DFT results

Compound & Symmetry & Method & Remark & Magnetic moment per atom [μB per atom] \\
\hline
CoFe$_2$ & P4/mmm & r2SCAN meta-GGA & - & 2.42 \\
beta-gold monoselenide & - & rev-vdW-DF2 & - & 0.00 \\
B$_8$Co$_2$LiU & Pmc2$_1$ & r2SCAN meta-GGA & - & 0.23 \\
karrooite (magnesium dititanate) & Cmcm & r2SCAN meta-GGA & - & 0.00 \\
B$_3$CsSe$_5$ & P2$_1$/c & r2SCAN meta-GGA & - & 0.00 \\
orthorhombic AlGeLaO5 & No. 55 & r2SCAN meta-GGA & - & 0.00 \\
Cu4Zn3As2 & I4/mmm & r2SCAN+D4 & - & 0.00 \\
CGe$_4$O$_6$ & F-43m & r2SCAN meta-GGA & - & 0.00 \\
AsSbZn & P4$_1$2$_1$2 & r2SCAN meta-GGA & - & 0.00 \\
GeI$_2$La$_2$ & R-3m & r2SCAN+D4 & - & 0.00 \\
CaSnTe$_2$ & C2/c & r2SCAN+rVV10 & - & 0.00 \\
O$_4$V$_3$ & I4/mmm & r2SCAN meta-GGA & - & 0.00 \\
CaH$_6$Ru$_2$ & Pnma & r2SCAN meta-GGA & - & 0.00 \\
Na2GaAlSn4 & P21 & r2SCAN meta-GGA & - & 0.00 \\
F$_5$LuMg & P2$_1$/c & r2SCAN meta-GGA & - & 0.00 \\
gadolinium oxybromide & P4/nmm & r2SCAN+rVV10 & - & 0.00 \\
Be$_2$S$_{16}$Si$_7$ & I-42m & HSE06 hybrid DFT & - & 0.00 \\
BaIrLi & P-6m2 & r2SCAN meta-GGA & - & 0.00 \\
K2NiF4-type Ba2RuO4 & I4/mmm & r2SCAN meta-GGA & the magnetic order is undecided & 0.29 \\
O$_4$SZn$_5$ & Pnma & r2SCAN meta-GGA & - & 0.00 \\
C$_3$LiN$_{15}$Na$_8$ & R3m & r2SCAN meta-GGA & - & 0.00 \\
N$_4$Nb$_2$Sr & P2$_1$/m & HSE06 hybrid DFT & - & 0.00 \\
Cl$_2$Cs$_3$F$_6$Li$_2$Sc & P-3m1 & r2SCAN meta-GGA & - & 0.00 \\
AgCoO$_4$Pt & Imma & r2SCAN meta-GGA & - & 0.00 \\